Q: What does r²SCAN+SOC give for a neutral Ag vacancy in Ag3Te (Pm-3m) (32-atom cell, Ag-rich) (remark: doubtful: it includes the strain energy of another functional's geometry)?
A: The defect formation enthalpy ΔHf is -0.1 eV.

Task: estimate the HSE12s result for the (110) surface of HfPd2Ag (P4/mmm) (9.6 Å film).
Answer: calculated E_gap 0.0 eV

Task: estimate the r²SCAN+SOC result for W(Sc) in Sc2NO (R-3m) (1/26 substitution).
Answer: ΔE_sub 4.8 eV

Q: What does r²SCAN+rVV10 give for the (110) surface of PdCrO4 (I41md) (8.9 Å film)?
A: The magnetic moment per atom is 0.2 μB/atom.

Q: What does Stillinger-Weber (force field) give for ordered Cd0.2Hg0.4Zn0.4S (Cm)?
A: The polycrystalline transverse sound velocity is 2.158 km/s and the Debye temperature from elastic constants is 254.2 K.

Task: estimate the r2SCAN result for GaPt4Sc5 (P4/mmm).
Answer: ΔEf -1.2 eV per atom

Q: What does HISS give for a (100) film of AgBS2 (about 13 Å thick (on the ordered crystal's own axes), with O for the outermost S)?
A: The calculated smallest direct gap is 2.916 eV.

Task: estimate the r²SCAN+SOC result for Li(Ag) in AgMo7 (C2/m) (1/4 substitution) (remark: doubtful: it includes the strain energy of another functional's geometry).
Answer: ΔE_sub -0.6 eV

Task: estimate the r²SCAN+SOC result for neutral V(Pt) in PtTi2ScN (I4/mcm) (30-atom host supercell, chemical potentials taken from the elemental phases) (remark: doubtful: it includes the strain energy of another functional's geometry).
Answer: defect formation enthalpy ΔHf 4.5 eV

Task: estimate the rVV10 result for Ca2SCl2 (R-3m).
Answer: bulk modulus K 27 GPa

Task: estimate the PET-OMAD-S (machine-learned potential) result for Zr(Hf) in Hf2ScBa3O9 (P-3m1) (1/4 substitution).
Answer: ΔE_sub 0.3 eV

Q: What does MACE-MPA-0 (machine-learned potential) give for Co5WTi5Ta (Imm2)?
A: The bulk modulus K is 185 GPa.

Task: estimate the HSE12s result for the (100) surface of ZnCoIr2 (I-4m2) (film thickness 9.2 Å) (remark: doubtful).
Answer: WF 4.7 eV

Q: What does HSE06 give for In(Al) in Al2CuMo (P4/mmm) (x_In = 25%)?
A: The electronic density of states near the Fermi level (within about 0.4 eV) is 0.256 states/eV per atom, the spin polarization ratio near the Fermi energy is 23.73 %, the total spin moment per cell is 1.416 μ_B and the largest on-site spin moment is 0.653 μ_B.

Task: estimate the MACE-MPA-0 (machine-learned potential) result for Ni4ZrSc2Si4 (Immm).
Answer: Hill shear modulus 91.38 GPa, modulus of elasticity (Hill average) 226.7 GPa and Poisson's ratio νH in the Hill approximation 0.240

Task: estimate the MACE-MPA-0+D3(BJ) (machine-learned potential) result for BiYO2I2 (P4mm).
Answer: lowest ω_opt(Γ) (< 0 if imaginary) 44.72 cm-1